Computed values

Compound  Space group  System  Theory  Remark  Result  observed
chalcopyrite-type N<sub>2</sub>NaP  -  -0.8% isotropic strain within the (001) plane  PBE  -  m<sub>e</sub>* 0.87 m0  -
monoclinic MoS<sub>3</sub>SeW  Cm  shear strain of +6.75% between the [001] and [010] directions  PBE+D3(BJ)  -  lowest zone-centre optic mode frequency (negative when imaginary) 131.5 cm-1  -
rutile (O<sub>2</sub>Ti)  -  +1% uniaxial deformation along [001]  PBEsol  -  E<sub>strained</sub> − E<sub>unstrained</sub> 1.263 meV/atom; σ (uniaxial, tension positive) 3.798 GPa  -
tetragonal C<sub>4</sub>HfMgOs<sub>2</sub>  P4mm  -  PET-OMat-S (machine-learned potential)  -  formation energy from the elements 0.34 eV/atom  -
cubic BaTiO3  Pm-3m  -  WC  -  calculated E<sub>g</sub> 1.83 eV  band gap = 3.41 eV (thermal gap from high-temperature equilibrium conductivity (above 600 C), conductivity minimum vs PO2)
B2 RuTa  -  -  WC  -  density of states within about 0.2 eV of the Fermi energy 1.486 states/eV per atom  -
h-BN  P63/mmc  +3% biaxial strain in the (0001) plane, other dimensions held  HSE06@PBE  -  calculated E<sub>g</sub> 4.52 eV  unstrained BN (hexagonal, P63/mmc): band gap = 6.0 eV
Sr2Sn2As3Cl3  Cm  -  optB88-vdW  doubtful: it includes the strain energy of another functional's geometry  formation energy from the elements -1.18 eV/atom  -